1. Ti2N2O [Cmc21, no. 36], (010)-oriented surface, film 9.0 angstroms in thickness: DFT-HSE06 E_vac − E_CBM 2.23 eV